Simulation summary

Al₂PAs in P3m1, trigonal by r²SCAN+D3(BJ) → average high-frequency dielectric constant 7.709
rock-salt CsCl in Fm-3m, +1% uniaxial strain along [111], other dimensions held by DFT-PBEsol → average high-frequency dielectric constant 2.486, static refractive index n(0) averaged over directions 1.577, optical birefringence (extraordinary minus ordinary) 0.003; vs measured: unstrained CsCl (Pm-3m): electronic permittivity 2.6 (square of refractive index); unstrained CsCl (rock-salt, Fm-3m): refractive index 1.531 (at 656 nm, high-temperature phase)